{"compound": "orthorhombic C₂CoY", "space_group": "Amm2", "method": "r²SCAN", "net magnetic moment μ [μB/atom]": 0.00}